Simulation summary

formula, case, method, remark, result
Σ3 (111)[1-10] symmetric tilt grain boundary of CsCl-structured RuAl with O in interstitial sites, with 6.49 solute atoms per square nanometre, LAK + Landauer transport, the same calculation in r2SCAN missed its lab check on pure metals' clean boundaries; the functionals differ widely on the added resistance; may not be converged, specific resistance added to the clean boundary's 0.51 fΩ m²; specific resistance 2.04 fΩ m²; mean electron reflection probability 73.9 %; Landauer conductance per area 0.3629 ×10¹⁵ S/m²
interstitial C at the asymmetric 52.2° grain boundary (3 -4 0)/(2 -11 10) (Σ75) in fcc Rh, "site ranked 73 of 141 from the most stable by a learned potential, 0.92 solute atoms per nm²", PBEsol + Landauer transport, the same calculation in r2SCAN missed its lab check on pure metals' clean boundaries, specific resistance added to the clean boundary's 0.012 fΩ m²; specific resistance 0.435 fΩ m²; mean electron reflection probability (incident from the (3 -4 0) grain) 50.5 %; mean electron reflection probability (incident from the (2 -11 10) grain) 49.9 %; Landauer conductance per area 1.153 ×10¹⁵ S/m²
Ti at the Σ5 (210)[001] symmetric tilt grain boundary of Cu (fcc), "dopant on Cu site, 7.0 dopant atoms/nm²", LAK + Landauer transport, the same calculation in r2SCAN missed its lab check on pure metals' clean boundaries; the solute changed the boundary's structure; may not be converged; the boundary changed form in its last relaxation, specific resistance added to the clean boundary's 0.607 fΩ m²; specific resistance 0.752 fΩ m²; mean electron reflection probability 46.5 %; Landauer conductance per area 0.6177 ×10¹⁵ S/m²
"Σ5 (210) symmetric tilt grain boundary about the [001] axis in L12 Al3Sc, with Al substituting for Sc", with 0.89 solute atoms per square nanometre, r²SCAN + Landauer transport, this method missed its lab check on pure metals' clean boundaries; may not be converged, specific resistance added to the clean boundary's 0.16 fΩ m²; specific resistance 1.70 fΩ m²; mean electron reflection probability 49.5 %; Landauer conductance per area 0.2910 ×10¹⁵ S/m²
Zn at the coherent Σ3 (112)[1-10] twin STGB of Mo (bcc), "dopant on Mo site, 1.37 dopant atoms/nm²", PBEsol + Landauer transport, the same calculation in r2SCAN missed its lab check on pure metals' clean boundaries; may not be converged, specific resistance added to the clean boundary's 0.062 fΩ m²; specific resistance 0.710 fΩ m²; mean electron reflection probability 46.8 %; Landauer conductance per area 0.6595 ×10¹⁵ S/m²
substitutional Ru (Ni site) at the (110) twin boundary of NiSi in the MnP structure, with 2.94 solute atoms per square nanometre, PBEsol + Landauer transport, the same calculation in r2SCAN missed its lab check on pure metals' clean boundaries; may not be converged, specific resistance added to the clean boundary's 0.56 fΩ m²; specific resistance 1.71 fΩ m²; mean electron reflection probability 51.3 %; Landauer conductance per area 0.3003 ×10¹⁵ S/m²
"Mn occupying Al sites at a symmetric tilt boundary in CsCl-type NiAl (Σ = 5, boundary plane (310), tilt axis [001])", with 3.86 solute atoms per square nanometre, r²SCAN + Landauer transport, this method missed its lab check on pure metals' clean boundaries; what a magnetic solute adds depends strongly on the functional; may not be converged, specific resistance added to the clean boundary's 0.077 fΩ m²; specific resistance 0.652 fΩ m²; mean electron reflection probability 39.5 %; Landauer conductance per area 0.6057 ×10¹⁵ S/m²
Si substituting for Al at the (211) twin boundary in θ-CuAl2, with 1.36 solute atoms per square nanometre, PBEsol + Landauer transport, the same calculation in r2SCAN missed its lab check on pure metals' clean boundaries; may include another fault beside the boundary; may not be converged, specific resistance added to the clean boundary's 0.029 fΩ m²; specific resistance 0.895 fΩ m²; mean electron reflection probability 46.9 %; Landauer conductance per area 0.5239 ×10¹⁵ S/m²
O at the asymmetric 70° grain boundary (10 -6 -4 1)/(8 -6 -2 -9) in hcp Ru, "lowest arrangement found, 7.94 solute atoms per nm²", PBEsol + Landauer transport, the same calculation in r2SCAN missed its lab check on pure metals' clean boundaries; the solute changed the boundary's structure, specific resistance added to the clean boundary's 0.164 fΩ m²; specific resistance 0.926 fΩ m²; mean electron reflection probability (incident from the (10 -6 -4 1) grain) 56.6 %; mean electron reflection probability (incident from the (8 -6 -2 -9) grain) 61.9 %; Landauer conductance per area 0.6397 ×10¹⁵ S/m²
substitutional Ti on the Mo site at the (112)[1-10] symmetric tilt grain boundary of C11b MoSi2, with 4.89 solute atoms per square nanometre, PBEsol + Landauer transport, "the same calculation in r2SCAN missed its lab check on pure metals' clean boundaries; may not be converged; sensitive to the cell, as the crystal has few channels", specific resistance added to the clean boundary's 17.5 fΩ m²; specific resistance 31.2 fΩ m²; mean electron reflection probability 81.8 %; Landauer conductance per area 0.02624 ×10¹⁵ S/m²
boron at the Σ3 (111) coherent twin boundary with a [1-10] tilt axis in fcc iridium, "interstitial occupancy, solute areal density of 5.21×10¹⁴ cm⁻²", LAK + Landauer transport, the same calculation in r2SCAN missed its lab check on pure metals' clean boundaries; the solute hardly binds there; the solute's site lies off the boundary plane; may not be converged, specific resistance added to the clean boundary's 0.145 fΩ m²; specific resistance 0.245 fΩ m²; mean electron reflection probability 31.2 %; Landauer conductance per area 1.276 ×10¹⁵ S/m²
P impurity in a Σ7 [-111](321) symmetric tilt boundary of BCC W, "interstitial occupancy, solute areal density of 2.66×10¹⁴ cm⁻²", PBEsol with spin–orbit coupling + Landauer transport, the same calculation in r2SCAN missed its lab check on pure metals' clean boundaries; may not be converged, specific resistance added to the clean boundary's 0.53 fΩ m²; specific resistance 1.81 fΩ m²; mean electron reflection probability 58.4 %; Landauer conductance per area 0.3228 ×10¹⁵ S/m²
fluorite CoSi2 Σ11 (113)[1-10] STGB containing Al substituted for Si, with 2.13 solute atoms per square nanometre, r²SCAN + Landauer transport, this method missed its lab check on pure metals' clean boundaries; may not be converged, specific resistance added to the clean boundary's -0.44 fΩ m²; specific resistance 1.55 fΩ m²; mean electron reflection probability 55.4 %; Landauer conductance per area 0.3578 ×10¹⁵ S/m²